Computed values

| crystal | symmetry | method | energy relative to the composition-weighted average of SrCd2N2 and BaCd2N2 in their P-3m1 forms [meV/atom] |
|---|---|---|---|
| monoclinic BaSrCd4N4 | C2/m | GAM | 9.216 |